Computed values

## intermetallic BaRhZn2Ga (P4/mmm)
DFT (r2SCAN) results
shortest Rh–Ga bond length: 2.38 Å
shortest Rh–Zn bond length: 2.45 Å
shortest Ba–Zn bond length: 3.41 Å

## iron cobaltite (Imma)
r²SCAN+U results
shortest Co–O bond length: 1.93 Å
shortest Fe–O bond length: 2.00 Å

## intermetallic Cu4Au5In (P4/mmm)
DFT (r2SCAN) results
shortest Cu–Au bond length: 2.67 Å
shortest Au–In bond length: 2.94 Å

## Ca2Pd3 (Immm)
DFT (r2SCAN) results
NN Pd–Pd separation: 2.65 Å
shortest Ca–Pd bond length: 2.91 Å